Simulation summary

According to r²SCAN+U, AgCl<sub>8</sub>CrLi<sub>4</sub> [#65] has an electron effective mass m<sub>e</sub>* along the a direction of 2.5 m₀ and a m<sub>e</sub>*[001] of 4.1 m₀. At the r2SCAN level, Ca<sub>3</sub>IrNaO<sub>6</sub> [#167] shows a conduction-band effective mass parallel to the ab plane of 5.8 m₀ and a m<sub>e</sub>*[001] of 8.4 m₀. According to r2SCAN, CaCd<sub>2</sub>O<sub>3</sub> [#164] has a conduction-band effective mass parallel to the ab plane of 0.25 m₀ and a m<sub>e</sub>*[001] of 0.28 m₀. According to r²SCAN+rVV10, RbNa2AcBr6 [R3] has a conduction-band effective mass parallel to the ab plane of 0.38 m₀ and a m<sub>e</sub>*[001] of 0.39 m₀. According to r2SCAN, NpO<sub>4</sub>P [#14] has an electron effective mass at 12° from the normal to the bc plane of 39 m₀. According to r²SCAN+rVV10, I<sub>2</sub>LaNpO<sub>2</sub> [#99] has a conduction-band effective mass parallel to the ab plane of 7.3 m₀ and a m<sub>e</sub>*[001] of 3.8 m₀. According to r²SCAN+U, CsF<sub>6</sub>FePd [#149] has a conduction-band effective mass parallel to the ab plane of 15 m₀. At the r2SCAN level, AgC<sub>2</sub>Cs [#131] shows a conduction-band effective mass parallel to the ab plane of 0.49 m₀ and a m<sub>e</sub>*[001] of 0.43 m₀. According to r²SCAN+rVV10, Ca<sub>2</sub>LiPuTe<sub>4</sub> [#10] has an electron effective mass along [101] of 3.2 m₀. At the r²SCAN+rVV10 level, CuTe2Br [P21/c] shows an electron effective mass along a direction 14° from the reciprocal axis c* of 0.54 m₀, an electron effective mass m<sub>e</sub>* along the b direction of 0.67 m₀ and an electron m* at 14° relative to the a axis of 1.9 m₀. At the r2SCAN level, O<sub>3</sub>ZnZr [#167] shows a conduction-band effective mass parallel to the ab plane of 0.40 m₀ and a m<sub>e</sub>*[001] of 0.90 m₀. According to r²SCAN+rVV10, C18H15N5O [P-1] has an effective electron mass at 16° to the b* axis of 4.8 m₀, an electron effective mass at 14° from [10−1] of 10 m₀ and an electron effective mass at 21° from [101] of 15 m₀. At the r²SCAN+rVV10 level, Ba<sub>2</sub>HfTe<sub>5</sub>Zn [#36] shows an electron effective mass m<sub>e</sub>* along the a direction of 0.17 m₀, a m<sub>e</sub>*[001] of 1.2 m₀ and an electron effective mass m<sub>e</sub>* along the b direction of 4.5 m₀. At the r²SCAN+rVV10 level, KNaS<sub>3</sub> [#36] shows an electron effective mass m<sub>e</sub>* along the a direction of 0.29 m₀, a m<sub>e</sub>*[001] of 0.61 m₀ and an electron effective mass m<sub>e</sub>* along the b direction of 10 m₀. At the r²SCAN+rVV10 level, AgAsNa<sub>2</sub>Se<sub>4</sub> [#82] shows a conduction-band effective mass parallel to the ab plane of 1.8 m₀ and a m<sub>e</sub>*[001] of 1.1 m₀. At the r²SCAN+rVV10 level, Br<sub>6</sub>CdLaNa [#163] shows a conduction-band effective mass parallel to the ab plane of 0.74 m₀ and a m<sub>e</sub>*[001] of 1.6 m₀. According to r2SCAN, Cl<sub>2</sub>CsF<sub>8</sub>Li [#12] has an electron effective mass m<sub>e</sub>* along the b direction of 0.52 m₀ and an electron effective mass at 3° from [101] of 18 m₀. According to r²SCAN+rVV10, C<sub>4</sub>Cs<sub>4</sub>N<sub>4</sub>Re<sub>6</sub>S<sub>9</sub> [#2] has an electron effective mass at 6° from [110] of 4.6 m₀, an electron effective mass at 20° from [1−10] of 7.6 m₀ and an electron effective mass along a direction 19° from the reciprocal axis c* of 26 m₀. At the r²SCAN+U level, MnO<sub>6</sub>P<sub>2</sub> [#15] shows an electron effective mass at 19° from the normal to the bc plane of 0.49 m₀, an electron effective mass m<sub>e</sub>* along the b direction of 0.50 m₀ and an effective mass of electrons at an angle of 19° to the crystallographic c axis of 0.54 m₀. According to r²SCAN+rVV10, ClCrS [#160] has a conduction-band effective mass parallel to the ab plane of 1.0 m₀ and a m<sub>e</sub>*[001] of 1.4 m₀. At the r2SCAN level, Ag2CuP2O7 [C2/c] shows an electron effective mass at 28° from [101] of 12 m₀, an electron effective mass m<sub>e</sub>* along the b direction of 27 m₀ and an electron effective mass at 10° from [10−1] of 46 m₀. At the r²SCAN+rVV10 level, BrPoY [#59] shows an electron effective mass m<sub>e</sub>* along the b direction of 0.50 m₀, an electron effective mass m<sub>e</sub>* along the a direction of 0.84 m₀ and a m<sub>e</sub>*[001] of 1.6 m₀. At the r²SCAN+rVV10 level, O<sub>5</sub>PdTc [#1] shows an electron effective mass m<sub>e</sub>* along the b direction of 0.62 m₀. According to r²SCAN+rVV10, C<sub>6</sub>H<sub>12</sub>F<sub>6</sub>O<sub>8</sub>S<sub>4</sub>Sr [#15] has an effective mass of electrons at an angle of 7° to the crystallographic c axis of 14 m₀ and an electron effective mass at 7° from the normal to the bc plane of 22 m₀. According to r²SCAN+rVV10, Cl<sub>6</sub>KMgRh [#149] has a conduction-band effective mass parallel to the ab plane of 8.1 m₀ and a m<sub>e</sub>*[001] of 4.9 m₀. At the r²SCAN+U level, La<sub>2</sub>NiO<sub>6</sub>Zn [#148] shows a conduction-band effective mass parallel to the ab plane of 1.2 m₀ and a m<sub>e</sub>*[001] of 1.0 m₀. According to r2SCAN, GaKS<sub>2</sub> [#15] has an electron effective mass along a direction 2° from the reciprocal axis c* of 0.53 m₀ and a conduction-band effective mass normal to that direction of 0.29 m₀. According to r2SCAN, BeO<sub>4</sub>PRb [#33] has an electron effective mass m<sub>e</sub>* along the b direction of 0.51 m₀, a m<sub>e</sub>*[001] of 0.52 m₀ and an electron effective mass m<sub>e</sub>* along the a direction of 0.56 m₀. According to r²SCAN+rVV10, CuPuRbTe<sub>3</sub> [#63] has an electron effective mass m<sub>e</sub>* along the a direction of 3.5 m₀ and a m<sub>e</sub>*[001] of 6.5 m₀. According to r²SCAN+U, Fe<sub>5</sub>Ge<sub>3</sub>O<sub>12</sub> [#43] has an electron effective mass m<sub>e</sub>* along the b direction of 3.8 m₀ and an electron effective mass m<sub>e</sub>* along the a direction of 4.2 m₀. At the r²SCAN+rVV10 level, Cl<sub>8</sub>I<sub>3</sub>Sb [#2] shows an electron effective mass at 21° from [10−1] of 2.1 m₀, an electron effective mass at 19° from [101] of 2.8 m₀ and an electron effective mass at 10° from the b axis of 4.8 m₀. At the r2SCAN level, Ba2YAlO5 [P21/c] shows an electron m* at 7° relative to the a axis of 0.45 m₀, an electron effective mass m<sub>e</sub>* along the b direction of 0.78 m₀ and an electron effective mass along a direction 7° from the reciprocal axis c* of 0.84 m₀.